Calculated properties

Calculations on a rubidium self-interstitial in RbYS2 (R-3m, rhombohedral) with hybrid DFT (HSE06) yield an E(+1/0) - E_VBM of 3.20 eV and a donor ionization energy (+1/0) of 0.07 eV.

Calculations on nickel at the germanium position in chalcopyrite cadmium germanium diarsenide with r²SCAN+rVV10 with HSE06 band edges yield an acceptor ionization energy (0/−1) of 0.30 eV and an E_CBM - E(0/−1) of 0.22 eV.

Calculations on tellurium at the antimony position in BaMg2Sb2 (P-3m1, trigonal) with r²SCAN+rVV10 with HSE06 band edges yield an E(+1/0) - E_VBM of 1.34 eV and a donor ionization energy (+1/0) of 0.02 eV.

With hybrid DFT (HSE06), we obtain for nitrogen at the oxygen position in BaGeTeO6 (P-6c2, hexagonal) an E(+1/0) - E_VBM of 1.27 eV, a donor ionization energy (+1/0) of 3.68 eV, an acceptor ionization energy (0/−1) of 2.88 eV and an E_CBM - E(0/−1) of 2.07 eV.

Calculations on Zn vacancy in 15R-ZnS (R3m) (site 3a at 0 0 0) with hybrid DFT (HSE06) yield an E(+2/0) - E_VBM of 0.60 eV, an E_CBM - E(+2/0) of 2.82 eV, an acceptor ionization energy (0/−1) of 1.02 eV, an E_CBM - E(0/−1) of 2.40 eV, an E(−1/−2) - E_VBM of 1.06 eV and an E_CBM - E(−1/−2) of 2.36 eV.

With r²SCAN+rVV10 with HSE06 band edges, we obtain for arsenic on the indium site in CuPt-ordered InAs0.5P0.5 (R3m, rhombohedral) (site 3a at 0 0 0) (remark: further charges may be stable) an E(+2/+1) - E_VBM of 0.45 eV, an E_CBM - E(+2/+1) of 0.38 eV, an E(+1/0) - E_VBM of 0.77 eV and a donor ionization energy (+1/0) of 0.06 eV.

Calculations on holmium at the copper position in Cu2ZnGeSe2S2 (Pmn2_1, orthorhombic) with hybrid DFT (HSE06) (remark: further charges may be stable; 4f levels left out) yield an E(+2/0) - E_VBM of 1.10 eV and an E_CBM - E(+2/0) of 0.35 eV.

Calculations on a missing nitrogen atom in GaAl2N3 (Cc, monoclinic) (site 4a at 0.37 0.41 0.12) with hybrid DFT (HSE06) yield an E(+3/+2) - E_VBM of 0.53 eV, an E_CBM - E(+3/+2) of 4.03 eV, an E(+2/+1) - E_VBM of 0.70 eV, an E_CBM - E(+2/+1) of 3.86 eV, an E(+1/0) - E_VBM of 3.64 eV and a donor ionization energy (+1/0) of 0.93 eV.